DFT results

Q: What does HSE06 give for the In_Hf–Hᵢ pair in m-hafnium dioxide (charge -1, spin 1/2, about C1 symmetry, nucleus: Hf with 7 O at 2.04 to 2.24 Å, 3.54 Å from the atom with the most spin) (remark: hardly checked against measurements for such a metal; this charge is never the stable one; the orbital term is left out, and may be large; the isotropic part lacks core polarization)?
A: The isotropic ¹⁷⁷Hf hyperfine coupling a is 12.9 MHz and the axial ¹⁷⁷Hf hyperfine coupling b (A∥ = a + 2b) is -0.38 MHz.

Task: estimate the r2SCAN on HSE06 geometries result for the W_Hf–Va_O pair in ordered Hf₀.₅Zr₀.₅O₂ (Pc) (polar orthorhombic phase, Hf and Zr in alternate (001) planes, charge -1, spin 1/2, on the O site with 1 Hf and 2 Zr at a mean 2.11 Å, about C1 symmetry, nucleus: Hf with 7 O at 2.04 to 2.25 Å, 3.43 Å from the atom with the most spin) (remark: hardly checked against measurements for such a metal; this charge is never the stable one; the ground state is unsure; the isotropic part lacks core polarization).
Answer: isotropic ¹⁷⁷Hf hyperfine coupling a 17.2 MHz and axial ¹⁷⁷Hf hyperfine coupling b (A∥ = a + 2b) 0.40 MHz

Q: What does r2SCAN on HSE06 geometries give for Cu on Hf's site in HfSiO4 (I41/amd) (charge +1, spin 2, about C1 symmetry, nucleus: Hf with 8 O at 2.07 to 2.28 Å, 3.88 Å from the atom with the most spin) (remark: hardly checked against measurements for such a metal; a lower, rearranged state exists; the isotropic part lacks core polarization)?
A: The isotropic ¹⁷⁷Hf hyperfine coupling a is -4.49 MHz and the axial ¹⁷⁷Hf hyperfine coupling b (A∥ = a + 2b) is -0.18 MHz.